PbCrO(BO3) [Pnma]
functional: r2SCAN+U
density: 6.49 g cm⁻³
energy above the convex hull of competing phases: -28 meV per atom

iron boride Fe3B [I-42m]
functional: DFT (PBE)
E_f: -0.2 eV per atom

lanthanum copper oxide LaCu2O4 [I41/a]
functional: DFT (PBEsol)
remark: the magnetic order is undecided
magnetic moment per atom: 0.0 μB/atom

Li5V3O8 [C2/m]
functional: r2SCAN+U
density: 3.83 g cm⁻³
energy above the convex hull of competing phases: 37 meV per atom

osmium aluminum silicide OsAlSi [P213]
functional: DFT (PBE)
magnetic moment per atom: 0.0 μB/atom

lanthanum cobalt chloride La2Co2Cl [P-6m2]
functional: PBEsol+DMFT at 600 K with a fixed double counting, paramagnetic
gap in the paramagnetic DMFT spectral function: 0.0 eV
mass enhancement m*/m from DFT+DMFT: 1.4
Sommerfeld parameter γ per f.u. in dynamical mean-field theory (DMFT): 18.4 mJ/(mol K²)
maximum DMFT instantaneous local moment √⟨m_z²⟩: 1.49 μB
largest screened local moment along one axis from paramagnetic DMFT: 0.3 μB

yttrium magnesium sulfide Y2Mg7S10 [P-1]
functional: DFT (PBE)
magnetic moment per atom: 0.0 μB/atom

AlPO3 [R-3]
functional: r2SCAN+rVV10
volume: 11 Å³/atom

HfNi3Ga2 intermetallic [P-3m1]
functional: DFT (PBE)
magnetic moment per atom: 0.0 μB/atom

copper zinc aluminum telluride Cu2Zn2Al4Te9 [P1]
functional: r2SCAN+rVV10
computed electronic band gap: 1.8 eV

CaNi2 intermetallic [P63/mmc]
functional: DFT (PBE)
E_f: -0.2 eV per atom

lithium calcium hydride LiCaH3 [Pm-3m]
functional: a fit to the RPA's screening (on r2SCAN's bands)
inverse range of the dielectric screening: 1.26 Å⁻¹

Li2CdGeSe4 [I-42m]
functional: HSEsol
computed electronic band gap: 2.4 eV
lab value: Li2CdGeSe4 (orthorhombic): band gap = 2.5 eV

bismuth cobalt fluoride BiCoF6 [P-1]
functional: r2SCAN+U
maximum local magnetic moment: 3.11 μB
net magnetization: 0.00 T

platinum boride Pt4B3 [R3m]
functional: DFT (r2SCAN)
shear elastic modulus: 55 GPa
Young's modulus: 153 GPa

RbFe(SeO4)2 [P321]
functional: r2SCAN+U
density: 3.66 g cm⁻³
energy above the convex hull of competing phases: 48 meV per atom